Calculations on monoclinic C5H8O3 [C2/c, #15] with rVV10 (remark: doubtful) yield a harmonic average of the effective mass of holes over crystal directions of 2.738 m0.
Calculations on Zn2Cd2SSe2Te [Amm2] with r²SCAN yield a harmonic average of the effective mass of holes over crystal directions of 0.247 m0.
Calculations on monoclinic C13H10N4O5 [C2, #5] (ε_biax = +3% in the (010) plane) with HISS (remark: doubtful) yield a harmonic average of the effective mass of holes over crystal directions of 5.984 m0.
Calculations on triclinic Al5AsGaN5 [P1, #1] (ε_biax = +1.2% in the (001) plane) with r²SCAN yield a harmonic average of the effective mass of holes over crystal directions of 0.749 m0, an E(ε) − E(0) of 3.232 meV per atom and a mean in-plane stress σ∥ (positive = tensile) of 3.509 GPa.
With HSE06+D3, we obtain for hexagonal N [P63/mmc, #194] (under 1 GPa pressure) (remark: doubtful) a harmonic average of the effective mass of holes over crystal directions of 2.698 m0.
Calculations on cubic AlF6La [Fm-3m, #225] with rSCAN (remark: doubtful) yield a harmonic average of the effective mass of holes over crystal directions of 5.744 m0.
With mBJ, we obtain for orthorhombic Ba4GaO8Ta [Cmmm, #65] (remark: doubtful) a harmonic average of the effective mass of holes over crystal directions of 2.132 m0.
With r²SCAN, we obtain for monoclinic Cl2H4MnO2 [C2/m, #12] (uniaxial strain ε = +3% along [001]) (remark: not the ground state; doubtful) a harmonic average of the effective mass of holes over crystal directions of 1.990 m0.